Simulation summary

- AlSb, substitutional nitrogen on the antimony site (N(Sb)), neutral charge state, defect density 1×10²⁰ cm⁻³: PBEsol (partly with r2SCAN force constants) + T-matrix and Boltzmann transport (remark: the same calculation in r2SCAN missed its lab check) phononic thermal conductivity kph at 200 K 30.3 W m⁻¹ K⁻¹, phononic thermal conductivity kph at 400 K 16.8 W m⁻¹ K⁻¹, phononic thermal conductivity kph at 600 K 11.6 W m⁻¹ K⁻¹
- monoclinic HfO2 (space group P21/c), interstitial Fe, charge +3, 3 unpaired electrons, no free-carrier scattering, 1e20 defects/cm³, averaged over directions: PBEsol (partly with r2SCAN force constants) + T-matrix and Boltzmann transport (remark: the same calculation in r2SCAN missed its lab check on dopants that give free carriers; the defect's scattering is probably a little low; leaves out scattering by the defect's spin or reorientation; the host's anharmonic force constants fit less well than usual) phononic thermal conductivity kph at 200 K 14.9 W m⁻¹ K⁻¹, phononic thermal conductivity kph at 400 K 7.95 W m⁻¹ K⁻¹, phononic thermal conductivity kph at 600 K 5.63 W m⁻¹ K⁻¹
- C (space group Fd-3m), Cu on C's site, charge -1, 2 unpaired electrons, no free-carrier scattering, 1e20 defects/cm³: r2SCAN + T-matrix and Boltzmann transport (remark: this method missed its lab check on dopants that give free carriers; leaves out scattering by the defect's spin or reorientation; rough, as its spin state depends on the k-points) phononic thermal conductivity kph at 200 K 673 W m⁻¹ K⁻¹, phononic thermal conductivity kph at 400 K 392 W m⁻¹ K⁻¹, phononic thermal conductivity kph at 600 K 361 W m⁻¹ K⁻¹
- AsGa, iron in an interstitial position (Feᵢ), neutral defect with 2 unpaired electrons, concentration 1 × 10²⁰ cm⁻³: HSE06 (partly with r2SCAN force constants) + T-matrix and Boltzmann transport (remark: the same calculation in r2SCAN missed its lab check; leaves out scattering by the defect's spin or reorientation) phononic thermal conductivity kph at 200 K 44.4 W m⁻¹ K⁻¹, phononic thermal conductivity kph at 400 K 24.3 W m⁻¹ K⁻¹, phononic thermal conductivity kph at 600 K 16.7 W m⁻¹ K⁻¹